Crystal  Space group  Case  Theory  Result  measured
rock-salt GeS  Fm-3m  -  r2SCAN  formation enthalpy -0.14 eV per atom  GeS (Pnma): formation enthalpy -69 kJ/mol (298 K)
Sc2GeO5  C2/c  -  r2SCAN  phonon mean free path at 50% cumulative lattice thermal conductivity at room temperature (BTE, r2SCAN) 82.1 nm; four-phonon contribution to the total scattering rate of heat-carrying phonons at room temperature (BTE, r2SCAN) 3.1 %  -
Ga2Ge2As  I41/amd  -  r2SCAN  modulus of rigidity (G) 30 GPa; E-modulus 78 GPa  -
Tb5Fe12As7  P4/mmm  -  r2SCAN  modulus of rigidity (G) 54 GPa; E-modulus 136 GPa  -
ScWMoB6  P3m1  -  r2SCAN, with independent particles  optical constant k of the film at 193 nm 1.88; refractive index n of the film at 193 nm 2.00; film thickness required to reach an optical density of 3 at 193 nm 56 nm  -
AcGaO3  Pm-3m  -  HSE06  calculated minimum direct energy gap 5.01 eV  -
K2BaBeI4Br2  Cmc21  -  r2SCAN  formation enthalpy -1.63 eV per atom  -
Ni2Sc8N8H  C2/m  -  Meep, on r2SCAN  wire-grid polarisation extinction ratio for 193 nm light 32.9 dB; WGP transmittance at 193 nm 27 %  -
TlAl2As3  Cc  -  r2SCAN+rVV10  total magnetic moment per atom 0.00 μB per atom  -
ScHfN2  P4/nmm  (110)-oriented surface  r2SCAN  work function φ 1.95 eV  -
BeGa2O4  Pnma  carriers: electrons  HSE06  effective mass m* of electrons along the axis of smallest mass from the HSE06 hybrid functional 0.28 mₑ; m_e* (HSE06, heaviest direction) 0.36 mₑ; n-type DOS effective mass m_d* at the HSE06 level 0.32 mₑ; assured HSE06 electron DOS effective mass 0.32 mₑ; electron complexity factor (HSE06) 1; assured Fermi surface complexity factor for electrons from HSE06 1  -
LiMg2Cu3  P63/mmc  -  r2SCAN  total magnetic moment per atom 0.00 μB per atom  -
RaTe  Fm-3m  -  r2SCAN+rVV10  mean atomic volume 46.9 Å³/atom  -
CaMgTe2  R-3m  -  r2SCAN+rVV10  modulus of rigidity (G) 28 GPa; E-modulus 71 GPa  -
FeIrSb5Te  C2/m  -  PBEsol  modulus of rigidity (G) 64 GPa; E-modulus 159 GPa  -
CaTe2  Pnnm  -  r2SCAN  mean atomic volume 37.2 Å³/atom  -
Ba3LaSi4  Pmm2  -  r2SCAN  mean atomic volume 30.1 Å³/atom  -
Mg4HgCd2ZnSb16  I222  -  r2SCAN+rVV10  bulk modulus K 35 GPa  -
Tm2BeB3C2  Amm2  -  r2SCAN  mean atomic volume 10.7 Å³/atom  -
MgBe3SiN4  P42/m  -  HSE06  calculated energy band gap 5.47 eV  -
Cs3InSb2  Pnma  -  r2SCAN+rVV10  mass density 4.76 g/cm³; decomposition energy ΔE_d (compound minus competing phases) -6 meV per atom; cohesive energy (E_coh) 2.37 eV per atom  -
Cd4Se3S  P63mc  -  r2SCAN  r2SCAN-BTE κ_l ∥ a at room temperature 6.71 W m-1 K-1; component of the lattice thermal conductivity tensor along b at room temperature (DFT-r2SCAN, BTE) 6.71 W m-1 K-1; lattice thermal conductivity κ_L in the c direction at room temperature from the phonon BTE with the r2SCAN functional 7.41 W m-1 K-1; phonon mean free path at 50% cumulative lattice thermal conductivity at room temperature (BTE, r2SCAN) 277.9 nm; lattice contribution to the thermal conductivity at room temperature (directional average, single isotope per element, r2SCAN + BTE) 7.06 W m-1 K-1; r2SCAN four-phonon scattering fraction for heat-carrying modes at room temperature 39 %  -
LuCuO3  Pbcm  -  r2SCAN+U+rVV10  mass density 8.32 g/cm³; decomposition energy ΔE_d (compound minus competing phases) 57 meV per atom  -
TaV3B6  Amm2  (017)-oriented surface  r2SCAN  surface energy 2.85 J m-2  -
NO2F  Fmm2  -  HSE06  calculated energy band gap 6.56 eV  -
Ti4GaC3  P63/mmc  -  r2SCAN  calculated energy band gap 0.00 eV  -
Mg5Hg3  P63/mcm  -  r2SCAN  bandwidth of hyperbolic dispersion 0.00 eV; CIELAB chroma C*_ab 1; perceptual lightness L* 91; color coordinate a* 0.00; b* -1; lowest plasma energy E_p over electric-field directions 5.15 eV  -
BiIn2Te4  I4/m  -  r2SCAN+rVV10  mean atomic volume 35.8 Å³/atom  -
Li3Sr2NbP4  P-3m1  temperature: 900, bands: hse06, doping: 19  Boltzmann transport with scattering in proportion to the density of states (r2SCAN's bands fitted to HSE06's, with spin-orbit coupling)  Seebeck coefficient α at 900 K for 10¹⁹ cm⁻³ electron doping with relaxation time τ ∝ 1/DOS -280 μV K⁻¹; thermopower at 900 K for 10¹⁹ cm⁻³ hole doping with a scattering rate proportional to the density of states 361 μV K⁻¹  -
NaMgPd3Hg4  P6/mmm  -  r2SCAN  mean atomic volume 21.7 Å³/atom  -
ZnBe3Te4  Pmn21  (100) surface  r2SCAN  surface energy 0.35 J m-2  -
Y2NCl2  P-3m1  -  r2SCAN+D4, from the optical spectrum  Drude plasma frequency 3.42 eV  -